Calculated properties

- HCdOCl (space group P63mc, #186): HSE06@PBE theoretical direct band gap 3.838 eV
- BaYAgCuO5 (space group P4mm), -1% biaxial strain in the (001) plane: DFT-PBE spin polarisation of the electronic states near the Fermi level -10.80 %, maximum local spin moment 0.158 μ_B, E_strain 2.458 meV atom⁻¹, half-trace of the in-plane stress tensor (compression negative) -2.555 GPa